formula, space group, case, experiment, method, remark, computed Eg [eV]
tetragonal NaBaAgSnSe4(100) surface, "I-4, no. 82", 11.1 Å film, -, mBEEF, -, 1.81
monoclinic Al8P5Bi2As, "Pm, no. 6", -, -, HSE06, -, 0.61
monoclinic In2SnBr2I2(110) surface, "C2/m, no. 12", 12.4 Å film, -, rMS-RPBEl, -, 1.99
orthorhombic ZnGaSnSb3(010) surface, "Imm2, no. 44", 8.9 Å film, -, HSE12+SOC, -, 0.61
tetragonal Zr2Nb2Pd, "I4/mmm, no. 139", -, -, BEEF-vdW, -, 0.00
tetragonal CdTe(100) surface, "P42/mnm, no. 136", 11.9 Å film, "bulk CdTe (sphalerite, F-43m): band gap = 1.5 eV (at Γ)", HSE06, -, 2.12
triclinic Au3Ge2(010) surface, "P-1, no. 2", 5.3 Å film, -, LDA, -, 0.00
ScIn2AlGaN5, Cm, -, -, HSE06, -, 2.46
tetragonal RbNa2SbO4(100) surface, "I-42m, no. 121", 11.9 Å film, -, HSE12s, -, 4.49
tetragonal MgSc2Ir(110) surface, "P4/mmm, no. 123", 8.8 Å film, -, TM, -, 0.00
orthorhombic Hf2WTiO8(010) surface, "Imm2, no. 44", 10.1 Å film, -, HSE06, doubtful, 0.36
tetragonal Sc3ZnAl2(110) surface, "P4/mmm, no. 123", 9.3 Å film, -, HSE06, -, 0.00
monoclinic SrSeO3(100) surface, "P21/m, no. 11", 16.9 Å film, -, HSE12, -, 5.51
orthorhombic Ba2Mg4AgAuSi2, "Amm2, no. 38", -, -, HSEsol, -, 0.00
RuIn3, -, "thin film exposing the (100) face, about 10 Å thick", -, HSE06, -, 0.00
CaPdZnGa, R3m, "(11-20) surface, 6.5 Å film", -, HSE06, -, 0.00